* PtS2 in P-3m1, sheet, 1 layer: LDA electron affinity (EA) 4.82 eV
* GeBi₂Te₄ in R3̄m, no. 166, nanosheet, 2 layers: rev-vdW-DF2 electron affinity (EA) 4.42 eV
* ordered W₀.₇₅Mo₀.₂₅Si₂ in Cmmm, no. 65: MACE-MPA-0 (machine-learned potential) Voigt–Reuss–Hill shear modulus 194.9 GPa, isotropic Young's modulus in the Voigt–Reuss–Hill (VRH) scheme 478.9 GPa, Poisson's ratio (Voigt–Reuss–Hill average) 0.229, polycrystalline longitudinal sound velocity 7.878 km/s, speed of sound (shear waves, polycrystal) 4.673 km/s, Debye temperature from elastic constants 646.7 K
* monoclinic NbAlO₄, (100) surface plane, 5.8 Å film: revPBE electron affinity (EA) 3.84 eV
* ScInGa2O6 in R3, Pb substituting for In, 1 in 4: PBEsol a-axis lattice constant 5.241 Å, lattice constant c 13.93 Å, doped-site bond distance d_avg, averaged over the 6 nearest neighbours 2.328 Å, volume change per atom 1.465 %
* L10 CuNi in P4/mmm: MACE-MPA-0 (machine-learned potential) Voigt–Reuss–Hill shear modulus 63.65 GPa, isotropic Young's modulus in the Voigt–Reuss–Hill (VRH) scheme 167.6 GPa, mixing energy relative to Cu and Ni in the Fm3̄m structure 45.46 meV atom⁻¹, Poisson's ratio (Voigt–Reuss–Hill average) 0.316, polycrystalline longitudinal sound velocity 5.175 km/s, speed of sound (shear waves, polycrystal) 2.682 km/s; vs experimental value: Cu0.5Ni0.5 (alloy, Fm-3m): Young's modulus = 200 GPa (film, homogeneous annealed foil, (111) texture, in-plane, microtensile test)
* RuCoSi4 in C2/m, (110) surface, 3.6 Å film: PBE E_vac − E_F 4.65 eV
* SnSb₂Te₄ in R3̄m, no. 166, neutral Te vacancy defect (3-fold site), 28-atom cell: MS2 calculated energy gap between occupied and unoccupied states 0.168 eV